At the LAK level, Ta3WSe4Te4 (P3m1) (uniaxial [0001] strain of +1.5%) (remark: doubtful) shows a density of states within about 0.4 eV of the Fermi level of 0.530 states/eV per atom.
At the PBE level, Nb5Ta2C7 (C2/m) (C2/m configuration, 48% heteroatomic pairs) shows a density of states within about 0.4 eV of the Fermi level of 0.350 states/eV per atom and an energy relative to the C2/m order with 33% unlike pairs of -0.905 meV/atom.